DFT results

r2SCAN+rVV10 gives P63/mmc AuSn(10-11) on P42/nmc HfO2(101) (remark: this method failed a lab check: work of separation) a work of separation of 0.634 J/m².